Simulation summary

Ni1 O3 Tc1 (R-3) by r²SCAN+U → formation enthalpy -1.53 eV atom⁻¹
yellow thallous iodide by r²SCANh → formation enthalpy -0.78 eV atom⁻¹; vs expt.: formation enthalpy = -123.5 kJ/mol
NiAs-type rhodium monotelluride by r²SCAN+D4 → formation enthalpy -0.36 eV atom⁻¹
Co3 O8 Sr3 (P-3m1) by r²SCAN+U → formation enthalpy -1.97 eV atom⁻¹
Cr1 Ni1 O3 (R32) by r²SCAN+rVV10 → formation enthalpy -1.81 eV atom⁻¹
Li2 Mo1 S4 (I-42m) by r²SCAN+rVV10 → formation enthalpy -0.91 eV atom⁻¹
Ba3 S4 Si1 Te1 (Pnma) by HSEsol → formation enthalpy -1.89 eV atom⁻¹
Ba1 Cu1 Fe1 O5 Sm1 (P4mm) by r²SCAN+U → formation enthalpy -2.47 eV atom⁻¹
CrB-type YGe by r²SCAN → formation enthalpy -0.98 eV atom⁻¹
F5 Sc1 Sr1 (C2/c) by r²SCAN+rVV10 → formation enthalpy -4.24 eV atom⁻¹
Cl10 Cr3 Rb4 (I4/mmm) by r²SCAN+U+rVV10 → formation enthalpy -1.81 eV atom⁻¹
Li2HgSc2Te5 (P3m1) by r²SCAN+rVV10 → formation enthalpy -1.10 eV atom⁻¹